Calculated properties

| Formula | Symmetry | System | Functional | Result |
|---|---|---|---|---|
| Cs2 F4 Hg1 | I4/mmm | +3% equibiaxial strain in (001) | WC | E(ε) − E(0) 4.796 meV/atom; average in-plane normal stress (+ tensile, − compressive) 1.138 GPa |
| TiMoC2 | R-3m | +2.4% uniaxial strain along [0001] | r2SCAN | calculated band gap 0.0 eV |
| Ge1 Pt2 Si1 | Pmn2₁ | -1% equibiaxial strain in (010) | PBEsol | maximum first-shell Pt–neighbour separation r_max 3.109 Å; strain perpendicular to the (010) plane 1.239 % |
| Ge1 O8 Pb1 Si1 Sn1 | Imm2 | - | PBEsol | minimum optical phonon frequency ω_min at the Γ point (imaginary modes negative) 65.76 1/cm |
| Mg1 Se2 Zn1 | P3m1 | -1.6% equibiaxial strain in (0001) | PET-MAD-S 1.6 (machine-learned potential) | E(ε) − E(0) 3.992 meV/atom; average in-plane normal stress (+ tensile, − compressive) -1.662 GPa |
| Au4 Cl3 N3 | C2 | - | r2SCAN | calculated minimum direct band gap 0.587 eV |
| Co1 Ni1 Si2 | P4/mmm | -1.2% equibiaxial strain in (100) | GFN1-xTB (tight binding) | minimum optical phonon frequency ω_min at the Γ point (imaginary modes negative) 64.52 1/cm |
| As2 In3 P1 | I4̄m2 | - | r2SCAN | mass density 5.278 g/cm^3; avg. NN distance rNN 2.606 Å |
| BaHI | P4/nmm | +1.12% shear strain between [100] and [001] | GW (G0W0 from LDA) | calculated band gap 3.8 eV |
| Cr8 Fe1 Mn3 O16 | Cm | - | PBE+U | largest local magnetic moment (spin contribution) 4.570 μ_B |
| Ge1 O8 Si3 | C2 | -2.4% equibiaxial strain in (001) | r2SCAN | effective mass of electrons 0.57 m_0 |
| Fe1 Mg2 O8 V2 | Cmce | - | PBE+U | a-axis length 6.183 Å; unit-cell parameter b 11.62 Å; cell length c 8.441 Å |